First-principles data

Calculations on TaAl2 (Cmmm) with DFT-PBEsol yield a volume per atom of 15.8 Å³/atom.

With DFT-r2SCAN, we obtain for ScRhNi2 (P4/mmm, No. 123) a density of states N(E) averaged over approximately EF ± 0.2 eV of 0.690 states/eV per atom, an average Fermi velocity of 3.610 10⁵ m/s, a spin polarization P close to the Fermi level of -35.71 % and a largest local magnetic moment (spin contribution) of 0.549 μB.

With HISS, we obtain for Hf2SnPtSe8 (P3m1, No. 156) a calculated Eg^dir of 1.974 eV.

With DFT-HSE06, we obtain for InAl3As4 (I-42m) (on the lattice of InAl3P4) a calculated bandgap of 2.01 eV.